Hf5Sn4 (P63/mcm), Bi substituting for Sn (8-fold site), 1 in 16
functional: r2SCAN+rVV10
energy of substitution: 0.69 eV

orthorhombic AgCNS (Pnnm, No. 58), molybdenum-for-silver substitution (Mo(Ag)), site fraction 1/8
functional: r2SCAN
energy of substitution: 2.04 eV

chalcopyrite CdSnAs2 (I-42d), Al substituting for Cd, 1 in 8
functional: PBEsol
remark: doubtful
energy of substitution: -0.26 eV

Hf3Cu4Si2 (P-62m, No. 189), nickel-for-copper substitution (Ni(Cu)) (12-fold site), site fraction 1/12
functional: SevenNet-l3i5 (machine-learned potential)
energy of substitution: -0.46 eV

SrPtZn (P-6m2, No. 187), indium-for-zinc substitution (In(Zn)), site fraction 1/8
functional: r2SCAN+rVV10
energy of substitution: 0.11 eV

Sc2CrC2 (C2/m, No. 12), titanium-for-scandium substitution (Ti(Sc)) (4-fold site), site fraction 1/12
functional: r2SCAN
energy of substitution: -0.11 eV

WVS2Se2 (P1), As substituting for S (site 4 of 4), 1 in 8
functional: SevenNet-l3i5 (machine-learned potential)
remark: doubtful: it includes the strain energy of another functional's geometry
energy of substitution: 1.23 eV

germanium disulfide (Fdd2, No. 43), selenium-for-germanium substitution (Se(Ge)) (site 1 of 2), site fraction 1/12
functional: r2SCAN-L
remark: doubtful: it includes the strain energy of another functional's geometry
energy of substitution: 2.75 eV

HfZrTi2Se8, sulfur-for-selenium substitution (S(Se)) (next to 2 Ti and 1 Zr) in a sheet, site fraction 1/32
functional: PBEsol
energy of substitution: -0.36 eV

Nb3N (Pnma), Zr substituting for Nb (14-fold site), 1 in 24
functional: PET-OMAD-S (machine-learned potential)
energy of substitution: -0.42 eV

L12 Pt3Ag (Pm-3m, No. 221), yttrium-for-silver substitution (Y(Ag)), site fraction 1/8
functional: PET-MAD-S 1.6 (machine-learned potential)
energy of substitution: -4.09 eV

Pt5Se6Te4 (P3m1), S substituting for Se (site 4 of 6), 1 in 18
functional: rVV10
energy of substitution: -0.03 eV

SnSi10C (Pm), Al substituting for Si (site 10 of 10), 1 in 40
functional: GAM
remark: doubtful: it includes the strain energy of another functional's geometry
energy of substitution: 1.95 eV

PdAgF6 (P-1), Cl substituting for F (site 1 of 6), 1 in 36
functional: SOGGA
remark: doubtful: it includes the strain energy of another functional's geometry
energy of substitution: 1.06 eV

Cu2Cr3TaS8 (P2/m, No. 10), cadmium-for-copper substitution (Cd(Cu)), site fraction 1/4
functional: HSE06
remark: not the ground state
energy of substitution: -0.25 eV

LiScC2O6 (R-3, No. 148), boron-for-carbon substitution (B(C)), site fraction 1/8
functional: HSE06
energy of substitution: -0.08 eV

nickel disilicide (Fm-3m, No. 225), hafnium-for-nickel substitution (Hf(Ni)), site fraction 1/8
functional: PBEsol
energy of substitution: 2.81 eV

Heusler FeCo2Ge (Fm-3m), Cr substituting for Fe, 1 in 8
functional: r2SCAN
energy of substitution: 0.18 eV

1T-PtSe2 (P-3m1), Bi substituting for Pt, 1 in 9
functional: optB88-vdW
remark: doubtful: it includes the strain energy of another functional's geometry
energy of substitution: 0.80 eV

Zn2Ga (I4/mmm, No. 139), cadmium-for-gallium substitution (Cd(Ga)), site fraction 1/9
functional: r2SCAN+SOC
energy of substitution: 0.17 eV

Y2AgNi3Ge4 (C222, No. 21), silicon-for-germanium substitution (Si(Ge)) (site 2 of 3), site fraction 1/12
functional: PBEsol
energy of substitution: -0.39 eV

TiMoSi (P31m, No. 157), hafnium-for-titanium substitution (Hf(Ti)), site fraction 1/9
functional: LDA
remark: doubtful: it includes the strain energy of another functional's geometry
energy of substitution: -0.05 eV

Mg2GaAl3O8 (R3m), N substituting for O (next to 3 Al and 1 Mg), 1 in 32
functional: HSE06
energy of substitution: 6.30 eV

Sr2Bi2O2Se3 (C2/m, No. 12), sulfur-for-selenium substitution (S(Se)) (10-fold site), site fraction 1/9
functional: PET-MAD-S 1.6 (machine-learned potential)
energy of substitution: -0.15 eV